{"compound": "rutile hafnium dioxide", "space_group": "No. 136", "system": "at 9 GPa", "experiment": "HfO2 (phase not stated) at ambient pressure: band gap = 5.78 eV", "method": "DFT (r2SCAN)", "theoretical electronic band gap [eV]": 4.66}